When the (100) surface of Ta4Nb4Mo (I4/mmm) (9.8 Å film) is calculated with DFT-PBEsol, the density of electronic states g(E) within roughly 0.2 eV on either side of the Fermi level is 1.014 states/eV per atom.

When the (010) surface of FeBi2HfO6 (P21/c) (9.0 Å film) is calculated with DFT-HSE06, the average nearest-neighbour interatomic distance is 2.057 Å, the separation of the film's two opposite outermost atomic planes is 8.016 Å and the shortest interatomic distance is 1.932 Å.

When Au substituting for Ni in Sc2RuNi (P4/mmm) (1 in 8) is calculated with DFT-PBEsol, the density of electronic states g(E) within roughly 0.4 eV on either side of the Fermi level is 0.452 states/eV per atom.

We ran DFT-HSE06 on Fr9Bi2Sb (Immm, no. 71) and found that its calculated density is 6.426 g/cm3, its average nearest-neighbour interatomic distance is 4.103 Å, its lattice parameter along the a axis is 6.765 Å, its unit-cell parameter b is 9.581 Å, its c lattice constant is 20.31 Å and its avg. distance from Bi to its 8 NNs is 4.176 Å.

We ran DFT-PBEsol on a Bi atom occupying a Ni lattice site in NiAl2O4 (I4_1/amd, no. 141) (1 out of 4) and found that its lattice parameter along the a axis is 5.886 Å, its c lattice constant is 8.023 Å, its mean distance between the dopant and its 4 nearest neighbours is 2.146 Å and its relative change in volume per atom is 5.822 %.

When FeRuCo8Cu6 (Fmmm, no. 69) is calculated with DFT-r2SCAN (remark: doubtful: it includes the strain energy of another functional's geometry), the formation energy per atom is 0.12 eV per atom.

We ran vdW-DF2 on a neutral H interstitial defect in WCo3Ni4 (I4/mmm, no. 139) (32-site supercell, all Δμ = 0 relative to the elemental phases) (remark: doubtful: it includes the strain energy of another functional's geometry) and found that its ΔEf is 0.71 eV.

When La2Ni3Ge (11-20) (P-6m2, no. 187) (4.1 Å thick film) is calculated with HISS (remark: doubtful: it includes the strain energy of another functional's geometry), the surface energy σ is 1.27 J/m^2.

We ran PET-MAD-S 1.6 (machine-learned potential) on TiV2Mo (Fm-3m, no. 225) and found that its modulus of rigidity (Hill average) is 22.22 GPa, its VRH-averaged elastic modulus E is 63.60 GPa, its stiffness matrix element C11 is 191.9 GPa, its stiffness matrix element C12 is 134.8 GPa, its stiffness matrix element C44 is 18.76 GPa and its polycrystalline Poisson's ratio ν (Hill average) is 0.431.

We ran r2SCAN+rVV10 on a neutral Ge-site vacancy (site 3 of 3) in SrNiGe2 (P2/m, no. 10) (32-atom supercell) and found that its density of electronic states g(E) within roughly 0.4 eV on either side of the Fermi level is 0.491 states/eV per atom.

We ran HSEsol on Ag substituting for Mo (next to 4 Nb and 4 W) in Nb3W2Mo4 (P-3m1) (1 in 16) and found that its density of electronic states g(E) within roughly 0.4 eV on either side of the Fermi level is 0.443 states/eV per atom.

When a neutral Al-site vacancy (site 3 of 3) in Ba2Ag3InAl4 (P-4m2, no. 115) (30-atom supercell) is calculated with DFT-r2SCAN, the density of electronic states g(E) within roughly 0.4 eV on either side of the Fermi level is 0.516 states/eV per atom.

When a Pt atom occupying a Nb lattice site in 2H-NbSe2 (1 out of 8) is calculated with DFT (LDA) (remark: doubtful: the average over energy may be far from the value at the Fermi level itself, and can even change the other way), the density of electronic states g(E) within roughly 0.4 eV on either side of the Fermi level is 0.532 states/eV per atom.

When MgAuCu2 (I4/mmm, no. 139) is calculated with DFT-r2SCAN, the density of electronic states g(E) within roughly 0.4 eV on either side of the Fermi level is 0.284 states/eV per atom.

When ErTl (110) (Pm-3m, no. 221) (10.6 Å thick film) is calculated with DFT-PBEsol, the magnetic moment per atom is 1.21 μ_B/atom.

When a (001)-oriented film of CsBH4 (film thickness ~14 Å, plane indexed on the ordered lattice, Br replacing the outermost H atoms) is calculated with DFT-r2SCAN, the work function φ is 2.15 eV.

When SrCaAu3Ag (C2, no. 5) is calculated with DFT-r2SCAN, the avg. distance from Sr to its 12 NNs is 3.344 Å and the avg. distance from Ca to its 12 NNs is 3.284 Å.

We ran rMS-RPBEl on the (010) surface of TlCdSb (Pnma) (9.9 Å film) and found that its E_vac − E_CBM is 3.54 eV.

When Ta5Mo (100) (C2/m, no. 12) (19.6 Å thick film) is calculated with HSE12, the work function φ is 3.74 eV.

When Hf2Nb2Zn (110) (I4/mmm, no. 139) (9.4 Å thick film) is calculated with DFT-PBEsol, the density of electronic states g(E) within roughly 0.2 eV on either side of the Fermi level is 0.973 states/eV per atom.

We ran DFT-r2SCAN on a Te atom occupying a Ta lattice site (site 2 of 2) in 6R-TaSe2 (1 out of 8) and found that its density of electronic states g(E) within roughly 0.4 eV on either side of the Fermi level is 0.439 states/eV per atom.

When a Si atom occupying a Sb lattice site in Al4Sb3P (P-43m, no. 215) (dopant: Si, 4.17%) is calculated with DFT-r2SCAN, the lattice parameter along the a axis is 5.983 Å, the mean distance between the dopant and its 4 nearest neighbours is 2.450 Å and the relative change in volume per atom is -0.751 %.

When Ir4MgZnAl2 (I4/mmm) is calculated with DFT (LDA), the average volume per atom is 13.3 Å³ per atom.

We ran DFT-r2SCAN on CoCu6Al (11-20) (R-3m, no. 166) (10.1 Å thick film) and found that its density of electronic states g(E) within roughly 0.2 eV on either side of the Fermi level is 0.379 states/eV per atom and its largest on-site spin moment is 1.926 μB.